- decomposition of adsorbed BHOC(CF3)(CHC(CF3)(O)) to adsorbed hfac and BH on Rh(100), hfac: hexafluoroacetylacetonate: rev-vdW-DF2 (remark: further bonds break past the saddle) B-O distance in the transition state (breaking bond) 2.00 Å, magnitude of the transition state's imaginary frequency (rigid slab) 313 cm-1, net Bader charge on the adsorbate in the transition state -0.91 e, zero-point correction to the forward barrier -0.06 eV